Simulation summary

## the gas-phase ligand exchange MoO2Cl2 + Al(N(CH3)2)3 → MoO2(N(CH3)2)Cl + Al(N(CH3)2)2Cl
ωB97M-V//ωB97X-D3(BJ) results
remark: not checked against measurements
reaction enthalpy at 298 K: -72.1 kJ/mol
Gibbs energy of reaction at 100 °C and 1 bar: -79.8 kJ/mol
Gibbs energy of reaction at 200 °C and 1 bar: -81.7 kJ/mol
Gibbs energy of reaction at 300 °C and 1 bar: -83.5 kJ/mol
Gibbs energy of reaction at 400 °C and 1 bar: -85.4 kJ/mol